Computed values

defect stannite zinc thiogallate by PBEsol → E − E(P4̄2m) -0.03 meV/atom